- vacancy-compensated, anion-doped Pca2₁ Hf0.5Zr0.5O2 with N on 3.12% of anion sites and 1.56% of O sites empty, (111) epitaxial film, 0% biaxial strain, alloy modeled by one Hf16Zr16O61N2 SQS: r2SCAN+rVV10 Q_Bader(Hf), mean 2.72 e, Q_Bader(Zr), mean 2.67 e, Q_Bader(O), mean -1.36 e, Q_Bader(N), mean -1.71 e